Q: What does r2SCAN+rVV10 give for PtCuSn2 (P-3m1)?
A: The modulus of rigidity is 40 GPa and the E is 107 GPa.

Task: estimate the a fit to the RPA's screening (on r2SCAN's bands) result for Cu2Al2SeS3 (C2).
Answer: inverse screening radius 1.27 Å⁻¹